Simulation summary

[r²SCAN+rVV10] C12H5CrF10O2P (P-1): ΔHf = -0.85 eV per atom
[r²SCAN] La8Ni2Rh (C2/m): ΔHf = -0.26 eV per atom